{"formula": "monoclinic potassium sodium cadmium oxide KNaCd3O4", "sg": "Cm, No. 8", "xc": "r2SCAN", "m*_DOS (electrons) [m_0]": 0.25, "conduction band effective density of states N_c at 300 K [cm^-3]": 3.2e+18, "CB1–CB2 separation [eV]": 3.77, "valence-band hole effective mass [m_0]": 2.4, "density-of-states mass m_d* for holes [m_0]": 3.8, "effective density of states at the valence band edge at 300 K [cm^-3]": 1.9e+20}
{"formula": "triclinic C15H11FN2O3S", "sg": "P-1, No. 2", "xc": "r2SCAN+rVV10", "m*_DOS (electrons) [m_0]": 5.8, "conduction band effective density of states N_c at 300 K [cm^-3]": 3.5e+20, "CB1–CB2 separation [eV]": 0.11, "valence-band hole effective mass [m_0]": 26, "density-of-states mass m_d* for holes [m_0]": 12, "effective density of states at the valence band edge at 300 K [cm^-3]": 1e+21}
{"formula": "monoclinic C16H16Br2O4S2", "sg": "C2/c, No. 15", "xc": "r2SCAN+rVV10", "m*_DOS (electrons) [m_0]": 12, "conduction band effective density of states N_c at 300 K [cm^-3]": 1.1e+21, "CB1–CB2 separation [eV]": 0.00, "valence-band hole effective mass [m_0]": 4.0, "density-of-states mass m_d* for holes [m_0]": 7.1, "effective density of states at the valence band edge at 300 K [cm^-3]": 4.7e+20}
{"formula": "KBaPdF6", "sg": "Cm", "xc": "r2SCAN", "m*_DOS (electrons) [m_0]": 9.1, "conduction band effective density of states N_c at 300 K [cm^-3]": 6.9e+20, "ΔE to next CB (same spin) [eV]": 0.45, "valence-band hole effective mass [m_0]": 32, "density-of-states mass m_d* for holes [m_0]": 21, "effective density of states at the valence band edge at 300 K [cm^-3]": 2.4e+21}
{"formula": "orthorhombic cesium thallium copper fluoride CsTl2Cu2F7", "sg": "Immm, No. 71", "xc": "r2SCAN", "m*_DOS (electrons) [m_0]": 6.5, "conduction band effective density of states N_c at 300 K [cm^-3]": 4.2e+20, "ΔE to next CB (same spin) [eV]": 0.05, "valence-band hole effective mass [m_0]": 2.0, "density-of-states mass m_d* for holes [m_0]": 3.7, "effective density of states at the valence band edge at 300 K [cm^-3]": 1.8e+20}
{"formula": "InAlSe2", "sg": "Cm", "xc": "r2SCAN+rVV10", "m*_DOS (electrons) [m_0]": 2.1, "conduction band effective density of states N_c at 300 K [cm^-3]": 7.7e+19, "CB1–CB2 separation [eV]": 0.49, "valence-band hole effective mass [m_0]": 0.59, "density-of-states mass m_d* for holes [m_0]": 0.66, "effective density of states at the valence band edge at 300 K [cm^-3]": 1.3e+19}
{"formula": "rhombohedral americium zirconium titanium oxide Am4Zr3TiO14", "sg": "R-3m, No. 166", "xc": "r2SCAN", "m*_DOS (electrons) [m_0]": 5.1, "conduction band effective density of states N_c at 300 K [cm^-3]": 2.9e+20, "ΔE to next CB (same spin) [eV]": 0.02, "energy of the opposite-spin conduction band minimum above the CBM [eV]": 1.05, "valence-band hole effective mass [m_0]": 5.4, "density-of-states mass m_d* for holes [m_0]": 7.6}
{"formula": "rhombohedral rubidium thallium strontium bromide Rb3Tl3SrBr8", "sg": "R-3m, No. 166", "xc": "r2SCAN+rVV10", "m*_DOS (electrons) [m_0]": 0.58, "conduction band effective density of states N_c at 300 K [cm^-3]": 1.1e+19, "CB1–CB2 separation [eV]": 0.35, "valence-band hole effective mass [m_0]": 2.0, "density-of-states mass m_d* for holes [m_0]": 5.1, "effective density of states at the valence band edge at 300 K [cm^-3]": 2.9e+20}
{"formula": "RbTaN2", "sg": "I-42d", "xc": "r2SCAN", "m*_DOS (electrons) [m_0]": 1.1, "conduction band effective density of states N_c at 300 K [cm^-3]": 2.7e+19, "CB1–CB2 separation [eV]": 0.37, "valence-band hole effective mass [m_0]": 0.91, "density-of-states mass m_d* for holes [m_0]": 1.6, "effective density of states at the valence band edge at 300 K [cm^-3]": 4.9e+19}
{"formula": "monoclinic Fe2OF2", "sg": "C2/c, No. 15", "xc": "r2SCAN+U", "m*_DOS (electrons) [m_0]": 0.52, "conduction band effective density of states N_c at 300 K [cm^-3]": 9.3e+18, "ΔE to next CB (same spin) [eV]": 0.57, "valence-band hole effective mass [m_0]": 25, "density-of-states mass m_d* for holes [m_0]": 14, "effective density of states at the valence band edge at 300 K [cm^-3]": 1.3e+21}
{"formula": "triclinic C6H5N3O4", "sg": "P-1, No. 2", "xc": "r2SCAN+rVV10", "m*_DOS (electrons) [m_0]": 8.8, "conduction band effective density of states N_c at 300 K [cm^-3]": 6.5e+20, "CB1–CB2 separation [eV]": 0.00, "valence-band hole effective mass [m_0]": 15, "density-of-states mass m_d* for holes [m_0]": 9.4, "effective density of states at the valence band edge at 300 K [cm^-3]": 7.2e+20}
{"formula": "monoclinic lithium tantalum oxide Li3TaO4", "sg": "P2/c, No. 13", "xc": "r2SCAN", "m*_DOS (electrons) [m_0]": 1.7, "conduction band effective density of states N_c at 300 K [cm^-3]": 5.7e+19, "CB1–CB2 separation [eV]": 0.00, "valence-band hole effective mass [m_0]": 2.8, "density-of-states mass m_d* for holes [m_0]": 7.0, "effective density of states at the valence band edge at 300 K [cm^-3]": 4.6e+20}
{"formula": "triclinic C26H28CdN4O8", "sg": "P-1, No. 2", "xc": "r2SCAN+rVV10", "m*_DOS (electrons) [m_0]": 12, "conduction band effective density of states N_c at 300 K [cm^-3]": 1.1e+21, "CB1–CB2 separation [eV]": 1.00, "valence-band hole effective mass [m_0]": 10, "density-of-states mass m_d* for holes [m_0]": 7.1, "effective density of states at the valence band edge at 300 K [cm^-3]": 4.7e+20}
{"formula": "monoclinic GdAgP4O12", "sg": "P2_1/c, No. 14", "xc": "r2SCAN", "m*_DOS (electrons) [m_0]": 47, "conduction band effective density of states N_c at 300 K [cm^-3]": 8.2e+21, "ΔE to next CB (same spin) [eV]": 0.00, "energy of the opposite-spin conduction band minimum above the CBM [eV]": 0.35, "valence-band hole effective mass [m_0]": 47, "density-of-states mass m_d* for holes [m_0]": 19}
{"formula": "triclinic bismuth oxide Bi4O7", "sg": "P-1, No. 2", "xc": "r2SCAN", "m*_DOS (electrons) [m_0]": 1.6, "conduction band effective density of states N_c at 300 K [cm^-3]": 4.9e+19, "CB1–CB2 separation [eV]": 0.90, "valence-band hole effective mass [m_0]": 3.2, "density-of-states mass m_d* for holes [m_0]": 6.4, "effective density of states at the valence band edge at 300 K [cm^-3]": 4.1e+20}
{"formula": "Cs2RbCrO4", "sg": "C2", "xc": "r2SCAN+U", "m*_DOS (electrons) [m_0]": 8.4, "conduction band effective density of states N_c at 300 K [cm^-3]": 6.1e+20, "ΔE to next CB (same spin) [eV]": 0.85, "energy of the opposite-spin conduction band minimum above the CBM [eV]": 0.83, "valence-band hole effective mass [m_0]": 8.1, "density-of-states mass m_d* for holes [m_0]": 4.1}